Simulation summary

crystal; system; functional; remark; result
amorphous In-Ga-Zn oxide (In:Ga:Zn = 1:3:2); "O atom (bonded to 2 Ga and 1 Zn; 2.68 Å from the defect) at an O vacancy holding one H (charge +1; as H on metal; the missing O was bonded to 1 In, 1 Ga and 2 Zn; nearest metals Ga at 1.7 Å, Zn at 2.1 Å, Zn at 2.3 Å, In at 2.8 Å and Ga at 3.5 Å)"; r²SCAN; "such values missed their lab check; a learned potential made the glass"; "quadrupole coupling C_Q of ¹⁷O 5.01 MHz; field-gradient asymmetry η 0.51"
gaseous Ti(SH)4; -; PBE0-D3(BJ); -; "dipole moment 0.00 D; HOMO energy -7.90 eV; computed HOMO-LUMO gap 4.89 eV; zero-point energy 93.7 kJ/mol; standard entropy at 298 K 420 J/(mol K); harmonic wavenumber of the strongest infrared band 395 cm-1"